According to DD-r2SCAN, Nb(Hf)-C(O) in monoclinic HfO₂ (most favourable atomic arrangement for each defect charge) (remark: the supercell may bias an open shell's anisotropy; not checked against measurements) has a biaxial strain coefficient of the formation energy ((001) plane, tensile strain positive) in charge state +2, Fermi energy at the valence-band maximum of 15 meV/% and a formation energy change per unit tensile strain under [100] uniaxial stress, q = +2, E_F at the valence band maximum of 51 meV/%.